Computed values

With HSE06 ΔSCF on r2SCAN+rVV10 geometries, we obtain for a Cl atom (bonded to S, and to Si of the surface; one of 2 alike) of intact adsorbed SOCl2 on bare Si(100) p(2×2) surface with tilted dimers (at a coverage of 0.85/nm²) (remark: not checked against measurements; at best metastable, as a reacted form is lower; a bond of the surface opens; less sure, as electrons probably drifted into a level that the hole pulls down) a Cl 2p3/2 binding energy shift relative to Cl bonded to S in gas-phase SOCl2 of -2.14 eV.